{"formula": "(10-3) double perovskite La₂MgIrO₆ surface", "xc": "r2SCAN", "remark": "may be polar", "γ_surf [J m-2]": 1.7}
{"formula": "(21-31) SrGa₅ surface", "sg": "P6/mmm", "xc": "r2SCAN+rVV10", "γ_surf [J m-2]": 0.7}
{"formula": "Cs2AgTaTe4", "sg": "Fddd", "case": "(013) surface", "xc": "r2SCAN+rVV10", "γ_surf [J m-2]": 0.2}
{"formula": "ScZr2Bi", "sg": "Cmcm", "case": "(010) surface", "xc": "PBEsol", "γ_surf [J m-2]": 0.8}
{"formula": "(211) Pd₃S₄ surface", "sg": "Fd-3m", "xc": "r2SCAN", "γ_surf [J m-2]": 0.8}
{"formula": "(100) TiGeTe₆ surface", "sg": "C2/m", "xc": "r2SCAN+rVV10", "γ_surf [J m-2]": 0.2}
{"formula": "(120) Nb₃Ga surface", "sg": "P4₂/n", "xc": "r2SCAN+rVV10", "γ_surf [J m-2]": 2.5}
{"formula": "(11-22) Ba₃FeN₃ surface", "sg": "P6₃/m", "xc": "r2SCAN", "γ_surf [J m-2]": 0.6}
{"formula": "(10-12) CaFe₂I₈ surface", "sg": "P-3m1", "xc": "r2SCAN", "γ_surf [J m-2]": 0.1}
{"formula": "(130) Hf₆Zr₃N surface", "sg": "Cmc2₁", "xc": "r2SCAN", "γ_surf [J m-2]": 1.9}
{"formula": "(40-1) alpha-PdBi₂ surface", "xc": "r2SCAN", "γ_surf [J m-2]": 0.4}
{"formula": "(101) ErZn₁₂ surface", "sg": "I4/mmm", "xc": "r2SCAN", "γ_surf [J m-2]": 1.1}